Calculated properties

[scalar-relativistic PBE0] sodium–xenon neutral-atom pair in isolation, zero of energy at infinitely separated atoms, lowest electronic state obtained (remark: not checked against measurements): interaction energy (3.25 Å apart) = 0.119 eV, interaction energy (3.5 Å apart) = 0.065 eV, interaction energy (3.75 Å apart) = 0.035 eV
[scalar-relativistic PBE0] antimony–lead neutral-atom pair in isolation, zero of energy at infinitely separated atoms, lowest electronic state obtained (remark: not checked against measurements; lacks spin-orbit coupling, which matters here): interaction energy (1.2 Å apart) = 150.0 eV, interaction energy (1.3 Å apart) = 97.31 eV, interaction energy (1.4 Å apart) = 63.53 eV, interaction energy (1.5 Å apart) = 41.52 eV, interaction energy (1.6 Å apart) = 26.94 eV, interaction energy (1.8 Å apart) = 10.52 eV
[scalar-relativistic LDA] boron–lutetium neutral-atom pair in isolation, zero of energy at infinitely separated atoms, lowest electronic state obtained (remark: not checked against measurements): interaction energy (1 Å apart) = 36.53 eV, interaction energy (1.1 Å apart) = 21.52 eV, interaction energy (1.2 Å apart) = 12.72 eV, interaction energy (1.3 Å apart) = 7.462 eV, interaction energy (1.4 Å apart) = 4.163 eV, interaction energy (1.5 Å apart) = 2.012 eV
[scalar-relativistic LDA] nickel–lead neutral-atom pair in isolation, zero of energy at infinitely separated atoms, lowest electronic state obtained (remark: not checked against measurements; lacks spin-orbit coupling, which matters here): interaction energy (1 Å apart) = 188.1 eV, interaction energy (1.1 Å apart) = 118.0 eV, interaction energy (1.2 Å apart) = 73.58 eV, interaction energy (1.3 Å apart) = 45.67 eV, interaction energy (1.4 Å apart) = 27.91 eV, interaction energy (1.5 Å apart) = 16.25 eV